{"formula": "CaHgOCl₂", "sg": "C2/m, monoclinic", "xc": "r2SCAN+rVV10", "atomic volume [Å3/atom]": 22}
{"formula": "Na₃Ba₅Pt", "sg": "I4mm, tetragonal", "xc": "DFT (r2SCAN)", "atomic volume [Å3/atom]": 51}
{"formula": "RbLiSe", "sg": "P4/nmm, tetragonal", "xc": "r2SCAN+rVV10", "atomic volume [Å3/atom]": 26}
{"formula": "K4CaZnO4", "sg": "I222", "xc": "DFT (r2SCAN)", "atomic volume [Å3/atom]": 18}
{"formula": "Li6CaAlSi", "sg": "P3m1", "xc": "DFT (r2SCAN)", "atomic volume [Å3/atom]": 18}
{"formula": "Ca4OI6", "sg": "P63mc", "xc": "DFT (r2SCAN)", "atomic volume [Å3/atom]": 32}
{"formula": "Ba3InN", "sg": "C2/m", "xc": "DFT (r2SCAN)", "atomic volume [Å3/atom]": 36}
{"formula": "Tl4Sn3Se5", "sg": "P-3m1", "xc": "r2SCAN+rVV10", "atomic volume [Å3/atom]": 29}